DFT (r2SCAN) run on Sc₆SeS₅ (space group P3̄m1) finished: ω_log (r2SCAN) = 16.9 meV, London magnetic penetration depth of the defect-free crystal from r2SCAN = 59 nm, intrinsic coherence length ξ0 from r²SCAN = 137 nm, superconducting gap variation over the Fermi surface (r2SCAN) = 65 %, λep⟨(ħω)²⟩ with the r²SCAN functional = 252 meV²
Meep, on r²SCAN run on Bi4Ta18O13 (space group P4/mmm), gap: HSE06 finished: best focus (BF) difference between two pitches on the photomask = 7.0 nm, dense-line contrast of the mask = 94.8 %
r²SCAN+D4 run on PtGa₂V₂Te₇ (space group P3m1) finished: G-modulus = 19 GPa, tensile modulus = 47 GPa
DFT (r2SCAN) run on BaNiO₃ (space group R3̄m), (101̄1) surface plane, NSP calculation finished: ionization potential = 4.12 eV